Compound, Space group, Method, Calculated bandgap energy [eV]
LiClF2, No. 15, DD-r²SCANH, 7.35